Formula	Symmetry	Method	Result
orthorhombic Nb2 W1	Fmmm, #69	r2SCAN	N(EF) with SOC 0.95 per eV per atom; cohesive energy Ec including the spin-orbit interaction 6.78 eV per atom
cubic Au1 Cu1 In1 Pd1	F-43m, #216	r2SCAN	N(EF) with SOC 0.31 per eV per atom
orthorhombic Pt2 Rh1 Zn8	Immm, #71	r2SCAN	N(EF) with SOC 0.32 per eV per atom; cohesive energy Ec including the spin-orbit interaction 2.89 eV per atom
monoclinic Cr2 Li3 Te6 U1	C2/m, #12	r²SCAN+rVV10	N(EF) with SOC 0.12 per eV per atom
tetragonal Cu1 Pd2 Ta1	I4/mmm, #139	r2SCAN	N(EF) with SOC 0.42 per eV per atom
orthorhombic Ir1 Sb1 Y2	Amm2, #38	r2SCAN	N(EF) with SOC 0.38 per eV per atom
bcc Sn	Im-3m	r2SCAN	N(EF) with SOC 0.56 per eV per atom
tetragonal Hf3 Sn1	I4/mmm, #139	r2SCAN	N(EF) with SOC 0.58 per eV per atom
ScPtIn2	Cmcm	r2SCAN	N(EF) with SOC 0.42 per eV per atom
hexagonal Bi3 N1 Sc5	P6_3/mcm, #193	r2SCAN	N(EF) with SOC 0.67 per eV per atom
tetragonal Ba1 Pd2 Sn2	P4/nmm, #129	r2SCAN	N(EF) with SOC 0.52 per eV per atom
orthorhombic ordered W0.5Mo0.5B	Pmc2_1, #26	r2SCAN	N(EF) with SOC 0.46 per eV per atom
Sc3HfCo4	Pmmm	r2SCAN	N(EF) with SOC 0.35 per eV per atom; cohesive energy Ec including the spin-orbit interaction 4.92 eV per atom
orthorhombic Sb1 Sn1 Ta1	Fddd, #70	r2SCAN	N(EF) with SOC 0.41 per eV per atom
Rb3Pb2NpSe6	C2/m	r²SCAN+rVV10	N(EF) with SOC 0.36 per eV per atom
orthorhombic Fe4 Ge4 Hf3	Immm, #71	r2SCAN	N(EF) with SOC 0.41 per eV per atom
trigonal Ir2 Pt1 Rh2	P-3m1, #164	r2SCAN	N(EF) with SOC 1.49 per eV per atom; cohesive energy Ec including the spin-orbit interaction 5.68 eV per atom
hexagonal Fe3 In1 Sn2	P6/mmm, #191	r2SCAN	N(EF) with SOC 0.40 per eV per atom
hexagonal Ca2 Ga12 Pt7	P-6, #174	r2SCAN	N(EF) with SOC 0.26 per eV per atom
SrCoSn3	I4mm	r2SCAN	N(EF) with SOC 0.43 per eV per atom
hexagonal La6 Rh1 Sn2	P-62m, #189	r2SCAN	N(EF) with SOC 0.97 per eV per atom
Nb14VSn	P4/mmm	r2SCAN	N(EF) with SOC 1.12 per eV per atom
hexagonal B4 Pu1 Zr1	P6/mmm, #191	r2SCAN	N(EF) with SOC 0.32 per eV per atom
rhombohedral Fe1 Ir1 O6 Tl2	R-3, #148	r²SCAN+U	N(EF) with SOC 0.22 per eV per atom
HfNi3Pt4	I4/mmm	r2SCAN	N(EF) with SOC 0.96 per eV per atom; cohesive energy Ec including the spin-orbit interaction 5.55 eV per atom
orthorhombic Ag1 Pt14 Sb1	Cmmm, #65	r2SCAN	N(EF) with SOC 0.89 per eV per atom
tetragonal Pd3 Pt2	I4/mmm, #139	r2SCAN	N(EF) with SOC 1.75 per eV per atom
Co2IrPt3	Cmmm	r2SCAN	N(EF) with SOC 0.84 per eV per atom; cohesive energy Ec including the spin-orbit interaction 5.22 eV per atom
cubic Ac1 Tl3	Pm-3m, #221	r2SCAN	N(EF) with SOC 0.67 per eV per atom
tetragonal Ca4 Sb1 Sn1	P4/mmm, #123	r2SCAN	N(EF) with SOC 0.50 per eV per atom
orthorhombic Pt1 Rh5 Zn6	Cmmm, #65	r2SCAN	N(EF) with SOC 0.41 per eV per atom; cohesive energy Ec including the spin-orbit interaction 3.83 eV per atom
MnPt6Cu5	P2/m	r2SCAN	N(EF) with SOC 0.55 per eV per atom; cohesive energy Ec including the spin-orbit interaction 4.72 eV per atom